{"compound": "MoWS4", "space_group": "Cm, No. 8", "system": "2D slab, 1 monolayer", "method": "DFT-LDA", "ionization energy [eV]": 6.0}